Simulation summary

When La2Ni2Si (Immm) is calculated with r2SCAN meta-GGA, the elastic shear modulus is 21 GPa and the Young's modulus E is 58 GPa.
We ran r2SCAN meta-GGA on ScNi2Ga (P63/mmc) and found that its elastic shear modulus is 50 GPa and its Young's modulus E is 133 GPa.